MACE-MPA-0 (machine-learned potential) gives tetragonal AgIn₃N₂Se₂ [P4̄m2, No. 115] a G_Hill of 22.14 GPa, an isotropic Young's modulus in the Voigt–Reuss–Hill (VRH) scheme of 60.27 GPa, a second-order elastic constant C11 of 113.5 GPa, a second-order elastic constant C12 of 34.29 GPa, a second-order elastic constant C13 of 62.55 GPa and a second-order elastic constant C33 of 109.5 GPa.

DFT (PBEsol) predicts that cubic Cs₂SiH₆ [Fm3̄m, No. 225] has a G_Hill of 9.54 GPa, an isotropic Young's modulus in the Voigt–Reuss–Hill (VRH) scheme of 24.56 GPa, a second-order elastic constant C11 of 30.97 GPa, a second-order elastic constant C12 of 13.31 GPa and a second-order elastic constant C44 of 10.05 GPa.

PET-OMat-S (machine-learned potential) gives cubic LiTaRuSi [F4̄3m, No. 216] a G_Hill of 100.9 GPa, an isotropic Young's modulus in the Voigt–Reuss–Hill (VRH) scheme of 256.1 GPa, a second-order elastic constant C11 of 271.0 GPa, a second-order elastic constant C12 of 141.9 GPa, a second-order elastic constant C44 of 136.2 GPa and a Poisson's ratio (Hill) of 0.269.

DFT (PBEsol) gives Cu2HgSiSSe3 [Cm] a G_Hill of 25.56 GPa, an isotropic Young's modulus in the Voigt–Reuss–Hill (VRH) scheme of 68.55 GPa, a Poisson's ratio (Hill) of 0.341, an aggregate compressional wave velocity VP of 4.176 km/s, a speed of sound (shear waves, polycrystal) of 2.051 km/s and an elastic-constant Debye temperature TD of 247.2 K.

SevenNet-l3i5 (machine-learned potential) gives hexagonal CuCo₇ [P6̄m2, No. 187] a G_Hill of 60.98 GPa, an isotropic Young's modulus in the Voigt–Reuss–Hill (VRH) scheme of 163.6 GPa, a second-order elastic constant C11 of 264.1 GPa, a second-order elastic constant C12 of 165.8 GPa, a second-order elastic constant C13 of 93.21 GPa and a second-order elastic constant C33 of 314.9 GPa.

HISS predicts that trigonal SrAg₂Te₂ [P3̄m1, No. 164] (remark: doubtful: the cell is unstable against strain in DFT) has a G_Hill of 11.56 GPa, an isotropic Young's modulus in the Voigt–Reuss–Hill (VRH) scheme of 31.76 GPa, a second-order elastic constant C11 of 69.47 GPa, a second-order elastic constant C12 of 29.90 GPa, a second-order elastic constant C13 of 28.32 GPa and a second-order elastic constant C33 of 67.08 GPa.

HSE06 hybrid DFT predicts that Al3NbO7 [Pnma] (remark: doubtful: the cell is unstable against strain in DFT) has a G_Hill of 22.50 GPa, an isotropic Young's modulus in the Voigt–Reuss–Hill (VRH) scheme of 60.13 GPa, a Poisson's ratio (Hill) of 0.336, an aggregate compressional wave velocity VP of 5.207 km/s, a speed of sound (shear waves, polycrystal) of 2.586 km/s and an elastic-constant Debye temperature TD of 369.1 K.

SevenNet-l3i5 (machine-learned potential) gives monoclinic Ba₃Ga₄Pb₂ [C2/m, No. 12] a G_Hill of 11.91 GPa, an isotropic Young's modulus in the Voigt–Reuss–Hill (VRH) scheme of 31.62 GPa, a Poisson's ratio (Hill) of 0.327, an aggregate compressional wave velocity VP of 2.734 km/s, a speed of sound (shear waves, polycrystal) of 1.386 km/s and an elastic-constant Debye temperature TD of 144.4 K.

r2SCAN meta-GGA gives tetragonal V₃WC₄ [P4/mmm, No. 123] (remark: doubtful) a G_Hill of 227.2 GPa, an isotropic Young's modulus in the Voigt–Reuss–Hill (VRH) scheme of 555.6 GPa, a second-order elastic constant C33 of 728.7 GPa, a Poisson's ratio (Hill) of 0.223, an aggregate compressional wave velocity VP of 8.635 km/s and a speed of sound (shear waves, polycrystal) of 5.157 km/s.

CHGNet 0.3.0 (machine-learned potential) predicts that rhombohedral BaMnFeP₂O₈ [R3, No. 146] (remark: not the ground state) has a G_Hill of 20.21 GPa, an isotropic Young's modulus in the Voigt–Reuss–Hill (VRH) scheme of 52.69 GPa, a second-order elastic constant C11 of 102.6 GPa, a second-order elastic constant C12 of 56.30 GPa, a second-order elastic constant C13 of 27.07 GPa and a second-order elastic constant C33 of 40.24 GPa.

GFN1-xTB (tight binding) gives monoclinic Bi₄SnSe₄ [C2/m, No. 12] a G_Hill of 16.12 GPa, an isotropic Young's modulus in the Voigt–Reuss–Hill (VRH) scheme of 38.80 GPa, a Poisson's ratio (Hill) of 0.203, an aggregate compressional wave velocity VP of 2.296 km/s, a speed of sound (shear waves, polycrystal) of 1.402 km/s and an elastic-constant Debye temperature TD of 150.8 K.

MACE-MPA-0 (machine-learned potential) gives CsSnI₂Br perovskite [P4/mmm, No. 123] a G_Hill of 8.26 GPa, an isotropic Young's modulus in the Voigt–Reuss–Hill (VRH) scheme of 21.52 GPa, a max. Γ phonon freq. (computed cell) of 51.10 cm⁻¹, a ΔE (vs. Pmmm phase) of -44.31 meV per atom, a Poisson's ratio (Hill) of 0.302 and an aggregate compressional wave velocity VP of 2.645 km/s.

PET-OMat-S (machine-learned potential) predicts that tetragonal MnS [P4₂/mnm, No. 136] (remark: not the ground state) has a G_Hill of 16.59 GPa, an isotropic Young's modulus in the Voigt–Reuss–Hill (VRH) scheme of 44.79 GPa, a second-order elastic constant C11 of 75.32 GPa, a second-order elastic constant C12 of 20.81 GPa, a second-order elastic constant C13 of 45.01 GPa and a second-order elastic constant C33 of 94.07 GPa.

DFT (PBEsol) predicts that orthorhombic AgNaTa₂O₆ [Amm2, No. 38] has a G_Hill of 97.49 GPa, an isotropic Young's modulus in the Voigt–Reuss–Hill (VRH) scheme of 253.8 GPa, a Poisson's ratio (Hill) of 0.302, an aggregate compressional wave velocity VP of 6.581 km/s and a speed of sound (shear waves, polycrystal) of 3.507 km/s.

PET-OMat-S (machine-learned potential) gives TiV2Cu [P4mm] a G_Hill of 40.83 GPa, an isotropic Young's modulus in the Voigt–Reuss–Hill (VRH) scheme of 111.3 GPa, a second-order elastic constant C11 of 194.4 GPa, a second-order elastic constant C12 of 121.7 GPa, a second-order elastic constant C13 of 108.7 GPa and a second-order elastic constant C33 of 166.0 GPa.

PET-OMat-S (machine-learned potential) predicts that cubic ZrIr₃B [Pm3̄m, No. 221] has a G_Hill of 71.94 GPa, an isotropic Young's modulus in the Voigt–Reuss–Hill (VRH) scheme of 196.9 GPa, a second-order elastic constant C11 of 399.5 GPa, a second-order elastic constant C12 of 175.9 GPa, a second-order elastic constant C44 of 53.15 GPa and a Poisson's ratio (Hill) of 0.369.

PET-OMat-S (machine-learned potential) predicts that FeGa5 [I4/mcm] has a G_Hill of 35.37 GPa, an isotropic Young's modulus in the Voigt–Reuss–Hill (VRH) scheme of 92.35 GPa, a second-order elastic constant C11 of 140.3 GPa, a second-order elastic constant C12 of 27.64 GPa, a second-order elastic constant C13 of 52.28 GPa and a second-order elastic constant C33 of 180.3 GPa.

HSE06 hybrid DFT gives tetragonal Cs₂MnF₄ [I4/mmm, No. 139] a G_Hill of 14.57 GPa, an isotropic Young's modulus in the Voigt–Reuss–Hill (VRH) scheme of 37.94 GPa, a largest local magnetic moment (spin contribution) of 4.433 μ_B, a Poisson's ratio (Hill) of 0.302, an aggregate compressional wave velocity VP of 3.316 km/s and a speed of sound (shear waves, polycrystal) of 1.767 km/s.

MACE-MPA-0 (machine-learned potential) gives MgMn2SnO6 [R3] a G_Hill of 59.44 GPa, an isotropic Young's modulus in the Voigt–Reuss–Hill (VRH) scheme of 157.7 GPa, a second-order elastic constant C11 of 257.9 GPa, a second-order elastic constant C12 of 126.8 GPa, a second-order elastic constant C13 of 99.11 GPa and a second-order elastic constant C33 of 212.9 GPa.

Stillinger-Weber (force field) gives monoclinic Cd₂HgZnSe₄ [Pm, No. 6] a G_Hill of 27.53 GPa, an isotropic Young's modulus in the Voigt–Reuss–Hill (VRH) scheme of 71.07 GPa, a Poisson's ratio (Hill) of 0.291, an aggregate compressional wave velocity VP of 3.842 km/s, a speed of sound (shear waves, polycrystal) of 2.087 km/s and an elastic-constant Debye temperature TD of 232.5 K.

PET-OMAD-S+D3(BJ) (machine-learned potential) predicts that tetragonal CSe₂ [P4₂/mnm, No. 136] has a G_Hill of 7.92 GPa, an isotropic Young's modulus in the Voigt–Reuss–Hill (VRH) scheme of 19.34 GPa, a second-order elastic constant C11 of 26.52 GPa, a second-order elastic constant C12 of 23.85 GPa, a second-order elastic constant C13 of 0.30 GPa and a second-order elastic constant C33 of 16.00 GPa.

PET-OMAD-S (machine-learned potential) predicts that rhombohedral Ba₂TlVO₆ [R3̄, No. 148] (same cell size and shape as Ba₂TlNbO₆) has a G_Hill of 34.20 GPa, an isotropic Young's modulus in the Voigt–Reuss–Hill (VRH) scheme of 91.00 GPa, a second-order elastic constant C11 of 131.1 GPa, a second-order elastic constant C12 of 74.37 GPa, a second-order elastic constant C13 of 59.08 GPa and a second-order elastic constant C33 of 158.8 GPa.

PET-OMat-S (machine-learned potential) gives trigonal Al₃NiRu [P3m1, No. 156] a G_Hill of 66.12 GPa, an isotropic Young's modulus in the Voigt–Reuss–Hill (VRH) scheme of 170.8 GPa, a second-order elastic constant C11 of 216.9 GPa, a second-order elastic constant C12 of 95.03 GPa, a second-order elastic constant C13 of 84.33 GPa and a second-order elastic constant C33 of 272.5 GPa.

PET-OMAD-S (machine-learned potential) predicts that monoclinic Sc₄AsTe₄ [C2/m, No. 12] has a G_Hill of 36.20 GPa, an isotropic Young's modulus in the Voigt–Reuss–Hill (VRH) scheme of 87.97 GPa, a Poisson's ratio (Hill) of 0.215, an aggregate compressional wave velocity VP of 4.232 km/s, a speed of sound (shear waves, polycrystal) of 2.550 km/s and an elastic-constant Debye temperature TD of 285.8 K.